Task: estimate the DFT (LDA) result for WAs [I41md, tetragonal].
Answer: density of states within about 0.2 eV of the Fermi level 0.628 states/eV per atom and mean Fermi velocity 4.128 10⁵ m/s

Q: What does DFT-PBE give for HfN [P63/mmc]?
A: The density of states within about 0.2 eV of the Fermi level is 0.263 states/eV per atom.

Task: estimate the DFT-PBEsol result for MoCrTaC3 [P3m1, trigonal].
Answer: density of states within about 0.2 eV of the Fermi level 0.467 states/eV per atom, spin polarisation near the Fermi level 0.06 % and largest spin moment on one atom 1.717 μB

Task: estimate the DFT-PBE result for In3Ag3Li2 [Cm, monoclinic] (+3% biaxial strain in the (001) plane, other dimensions held) (remark: doubtful: the k-mesh, or the interpolation on it, may be too coarse).
Answer: density of states within about 0.2 eV of the Fermi level 0.325 states/eV per atom

Q: What does DFT (r2SCAN) give for IrTi2HfSi4 [Pm, monoclinic]?
A: The density of states within about 0.2 eV of the Fermi level is 0.456 states/eV per atom.

Task: estimate the DFT-PBE result for CsCl-type LiAu [Pm-3m].
Answer: density of states within about 0.2 eV of the Fermi level 0.237 states/eV per atom

Task: estimate the rSCAN result for WCrSb2 [P-6m2] (remark: not the ground state; doubtful: it relaxed to a cell whose proportions differ from the given one's by over 8%).
Answer: density of states within about 0.2 eV of the Fermi level 0.292 states/eV per atom, mean Fermi velocity 2.732 10⁵ m/s, spin polarisation near the Fermi level 42.56 % and largest spin moment on one atom 3.829 μB

Task: estimate the r2SCAN+rVV10 result for PtNiCo2 [I4/mmm, tetragonal].
Answer: density of states within about 0.2 eV of the Fermi level 0.729 states/eV per atom, mean Fermi velocity 4.280 10⁵ m/s, spin polarisation near the Fermi level -63.25 % and largest spin moment on one atom 2.012 μB

Task: estimate the DFT-PBEsol result for InSbPAs [Pmm2].
Answer: density of states within about 0.2 eV of the Fermi level 0.294 states/eV per atom and mean Fermi velocity 7.366 10⁵ m/s

Task: estimate the DFT-PBE result for FeV [Pm-3m, cubic].
Answer: density of states within about 0.2 eV of the Fermi level 1.253 states/eV per atom, mean Fermi velocity 2.924 10⁵ m/s, spin polarisation near the Fermi level 60.38 %, largest spin moment on one atom 1.142 μB, Drude plasma energy (mean over directions) 5.430 eV and resistivity times mean free path, ρλ (mean over directions) 5.827 10⁻¹⁶ Ω m²
As measured, it has an ordered moment of 1.14 μB (CsCl type, ordered, for Fe, approximate, derived from sublattice moments of 80% ordered sample).

Q: What does DFT (LDA) give for TiNbCu2 [Pmm2] (on the lattice of TiVCu2)?
A: The density of states within about 0.2 eV of the Fermi level is 0.661 states/eV per atom and the mean Fermi velocity is 4.266 10⁵ m/s.

Task: estimate the DFT (LDA) result for rock-salt indium(II) telluride.
Answer: density of states within about 0.2 eV of the Fermi level 0.453 states/eV per atom

Task: estimate the DFT-PBEsol result for FeGeSi [Ima2] (+1.8% shear strain between [001] and [100]).
Answer: density of states within about 0.2 eV of the Fermi level 0.417 states/eV per atom, spin polarisation near the Fermi level -23.44 % and largest spin moment on one atom 1.258 μB

Task: estimate the DFT-PBE result for CoPd [C2/m].
Answer: density of states within about 0.2 eV of the Fermi level 1.176 states/eV per atom, mean Fermi velocity 2.657 10⁵ m/s, spin polarisation near the Fermi level -78.06 % and largest spin moment on one atom 1.968 μB
In the lab, CoPd (phase not stated) shows an ordered moment of 1.97 μB (for Co, neutron diffraction).

Q: What does rev-vdW-DF2 give for HfWS4 [P-6m2, hexagonal]?
A: The density of states within about 0.2 eV of the Fermi level is 0.222 states/eV per atom.

Task: estimate the DFT-PBE result for GeSiCSn [R3m] (+2.4% biaxial strain in the (10-10) plane, other dimensions held).
Answer: density of states within about 0.2 eV of the Fermi level 0.252 states/eV per atom, energy relative to the unstrained cell 12.31 meV/atom and mean in-plane stress, positive in tension 4.141 GPa